Compound; Space group; Functional; Energy of mixing from GeSiO4 and SnSiO4 in the Cc structure [meV/atom]
SnGeSi₂O₈; P1, triclinic; DFT (PBEsol); 4.147